HSE predicts that a (110)-oriented surface of FePd8 intermetallic (#139) (t_film = 11.6 Å) has a computed E_gap of 0.00 eV.
HSE gives a (11-20)-oriented surface of Al2B2P3Sb (#160) (t_film = 3.7 Å) a computed E_gap of 1.31 eV.